TiReFe₄ (No. 216) / PET-OMat-S (machine-learned potential) / incompressibility 170 GPa
MgZn₃Se₂Te₂ (No. 35) / DFT-PBEsol / incompressibility 52 GPa
Cr6AgSe8 (R-3) / DFT-PBEsol / incompressibility 73 GPa
HfCuSi₂ (No. 129) / DFT-PBEsol / incompressibility 147 GPa
Y4Cu4Se3STe4 (Pm) / PET-MAD-S 1.6 (machine-learned potential) / incompressibility 30 GPa
Ga₂Al₅As₄Bi₃ (No. 160), constrained to the Ga₂Al₅P₄Bi₃ lattice / DFT-r2SCAN / incompressibility 76 GPa
C₁₀H₄F₂O₂S (No. 62) / r²SCAN+D3(BJ) / incompressibility 12 GPa
YInS₂ (No. 166) / DFT-PBEsol / incompressibility 48 GPa